1. triclinic BaHgGe<sub>2</sub>O<sub>6</sub> (space group P-1): PET-MAD, harmonic, on a structure that the potential relaxed and DFT didn't MLIP-predicted lowest ω<sub>opt</sub>(Γ) (< 0 if imaginary) 48 cm^-1, highest zone-centre mode wavenumber from an ML force field neglecting LO/TO splitting 835 cm^-1, lowest phonon frequency at cell-doubling wavevectors from a machine-learning potential (negative if imaginary) 33 cm^-1, frequency of the most unstable phonon mode with a machine-learned interatomic potential (negative, or 0 if all modes are stable) 0 cm^-1, maximum phonon frequency (machine-learning potential) 858 cm^-1, first moment of the normalised phonon DOS from a machine-learned potential 343 cm^-1
2. FeZrF7 (space group Fddd): PET-OMat, harmonic, on a structure that the potential relaxed and DFT didn't MLIP-predicted lowest ω<sub>opt</sub>(Γ) (< 0 if imaginary) 39 cm^-1, highest zone-centre mode wavenumber from an ML force field neglecting LO/TO splitting 636 cm^-1, lowest phonon frequency at cell-doubling wavevectors from a machine-learning potential (negative if imaginary) 40 cm^-1, frequency of the most unstable phonon mode with a machine-learned interatomic potential (negative, or 0 if all modes are stable) 0 cm^-1, maximum phonon frequency (machine-learning potential) 650 cm^-1, first moment of the normalised phonon DOS from a machine-learned potential 282 cm^-1